r²SCAN run on ScRhBi (F-43m) (remark: metallic, and in good metals electrons carry most of the heat) finished: B/G ratio = 2.91, vl = 4.21 km s⁻¹, transverse sound velocity = 2.04 km s⁻¹, Debye velocity = 2.30 km s⁻¹, θ_Debye = 244 K, minimum lattice thermal conductivity κ_min = 0.59 W/(m·K)